Computed values

Calculations on TlCr2Br6 (P-31m) with r2SCAN+U+rVV10 yield a states at Fermi level with spin-orbit coupling of 0.36 per eV per atom.